Crystal  Symmetry  Theory  Lattice constant a [Å]  Lattice constant b [Å]  Lattice constant c [Å]  Β of the conventional cell [°]
Ta3Nb3C2N4  Pm  DFT (PBE)  5.223  5.868  5.300  119.5